Simulation summary

compound & system & functional & remark & weight of the assigned motion in the band [%] \\
\hline
(101) surface of α-cristobalite SiO₂ with 4.9 Q³ silanols/nm² & band of the bend of OH bonded to Si (mixed with the Si-O stretch of OH bonded to Si; the lower in wavenumber of 2 such; one mode per cell) at the reacting site after the step O-H* + SiMe3(OMe) → O-SiMe2(OMe)* + CH4, simulation cell of 1.6 nm² & r2SCAN+rVV10 & the product may have lower forms & 57 \\
β-Si₃N₄(0001) with surface densities of 6.0 nm⁻² for NH₂ and 6.0 nm⁻² for NH & band of the rock of NH2 bonded to Si (mixed with the wag of NH2 bonded to Hf and Si; the higher in wavenumber of 2 such; 2 modes per cell) at the reacting site after the step N-H* + HfBr4 → N-HfBr3* + HBr, simulation cell of 1.5 nm² & r2SCAN+rVV10 & the product may have lower forms & 59 \\